Computed values

crystal  space group  case  functional  remark  result
4H-SiC  -  S_C-C_i complex, on the hexagonal site of C, net spin 1 μB at charge +1 and 0 μB at charge 0, in a metastable form at charge +1  HSE06 + one-dimensional multiphonon theory  it has rearranged away from the named sites; such values missed their lab check badly, and real capture can be far faster  hole trapping cross-section at room temperature, direct multiphonon mechanism, trap charge 0 before capture 5.8e-16 cm²; hole trapping cross-section at 150 K, direct multiphonon mechanism, trap charge 0 before capture 7.3e-16 cm²; hole trapping cross-section at 450 K, direct multiphonon mechanism, trap charge 0 before capture 5.4e-16 cm²; hole capture coefficient Cp at room temperature by direct multiphonon capture, initial charge state 0 5.3e-09 cm³/s; activation energy of the hole capture cross section near 300 K for charge state 0 -0.01 eV
diamond-cubic Ge  -  As_Ge-P_Ge complex, net spin 1 μB at charge +1 and 0 μB at charge 0, in a metastable form at charge 0  HSE06 + one-dimensional multiphonon theory  the pair isn't bound at some charges; from an extrapolated curve; other routes probably dominate; such values missed their lab check badly, and real capture can be far faster  electron capture cross section by direct multiphonon emission at room temperature for the defect in charge state +1 7e-15 cm²; electron capture cross section by direct multiphonon emission at 150 K for the defect in charge state +1 1.1e-15 cm²; electron capture cross section by direct multiphonon emission at 450 K for the defect in charge state +1 1.5e-14 cm²; nonradiative electron capture coefficient at room temperature, direct multiphonon emission, for a center initially in charge state +1 1.8e-07 cm³/s; apparent activation energy for thermally activated electron capture, from σn(T) near 300 K, capture at charge +1 0.06 eV
monoclinic HfO2  P21/c  W_Hf-V_O complex, on the O site with 3 Hf neighbours at a mean 2.08 Å, net spin 2 μB at charge +2 and 1 μB at charge +1, in a metastable form at charge +2 and +1  DD-r2SCAN + one-dimensional multiphonon theory with HSE06 coupling  other routes probably dominate; such values missed their lab check badly, and real capture can be far faster  electron capture cross section by direct multiphonon emission at room temperature for the defect in charge state +2 7.2e-23 cm²
zincblende GaAs  -  point defect Ga_As, net spin 1 μB at charge -1 and 0 μB at charge -2  DD-r2SCAN + one-dimensional multiphonon theory with HSE06 coupling  from an extrapolated curve; other routes probably dominate; such values missed their lab check badly, and real capture can be far faster  hole trapping cross-section at room temperature, direct multiphonon mechanism, trap charge -2 before capture 3e-20 cm²
α-GaN  -  Fe_Ga-N_i complex, net spin 4 μB at charge +2 and 3 μB at charge +1  r2SCAN + one-dimensional multiphonon theory with HSE06 coupling  the spin is unsure; may be a broken-symmetry spin state; one charge would lose its carrier to a band; from an extrapolated curve; other routes probably dominate; such values missed their lab check badly, and real capture can be far faster  electron capture cross section by direct multiphonon emission at room temperature for the defect in charge state +2 3.6e-22 cm²
monoclinic Ga2O3  -  Zr_Ga-V_O complex, on the Ga site with 6 O neighbours at a mean 2.00 Å and the O site with 3 Ga neighbours at a mean 1.87 Å, net spin 1 μB at charge +2 and 0 μB at charge +1, in a metastable form at charge +2  HISS + one-dimensional multiphonon theory with HSE06 coupling  one charge is never the lowest (negative U); the pair isn't bound at some charges; other routes probably dominate; such values missed their lab check badly, and real capture can be far faster  electron capture cross section by direct multiphonon emission at room temperature for the defect in charge state +2 4.8e-17 cm²
rutile GeO2  -  point defect Ru_Ge, net spin 2 μB at charge 0 and 1 μB at charge -1  DD-r2SCAN + one-dimensional multiphonon theory with HSE06 coupling  other routes probably dominate; such values missed their lab check badly, and real capture can be far faster  electron capture cross section by direct multiphonon emission at room temperature for the defect in charge state 0 2.2e-24 cm²
monoclinic ZrO2  -  point defect Ba_Zr, net spin 2 μB at charge +2 and 1 μB at charge +1  HSE06 + one-dimensional multiphonon theory  the same atoms are lower as another defect; the carrier changes its orbital on the way; the host also self-traps holes; from an extrapolated curve; such values missed their lab check badly, and real capture can be far faster  hole trapping cross-section at room temperature, direct multiphonon mechanism, trap charge +1 before capture 7e-18 cm²; hole trapping cross-section at 150 K, direct multiphonon mechanism, trap charge +1 before capture 4.2e-19 cm²; hole trapping cross-section at 450 K, direct multiphonon mechanism, trap charge +1 before capture 2.9e-17 cm²; hole capture coefficient Cp at room temperature by direct multiphonon capture, initial charge state +1 4.5e-11 cm³/s; activation energy of the hole capture cross section near 300 K for charge state +1 0.10 eV
rhombohedral LaAlO3  R-3c  Ca on La's site, net spin 1 μB at charge 0 and 0 μB at charge -1  DD-r2SCAN + one-dimensional multiphonon theory with HSE06 coupling  from an extrapolated curve; near or past the s-wave limit, so it only shows fast capture; such values missed their lab check badly, and real capture can be far faster  hole trapping cross-section at room temperature, direct multiphonon mechanism, trap charge -1 before capture 7.3e-14 cm²
tetragonal TiSrO3  I4/mcm  point defect Cr_Ti, net spin 0 μB at charge +2 and 1 μB at charge +1  DD-r2SCAN + one-dimensional multiphonon theory with HSE06 coupling  the same atoms are lower as another defect; a lower electronic state was found; depends on the cell's size; may include a distortion of the host itself; other routes probably dominate; such values missed their lab check badly, and real capture can be far faster  hole trapping cross-section at room temperature, direct multiphonon mechanism, trap charge +1 before capture 1.2e-17 cm²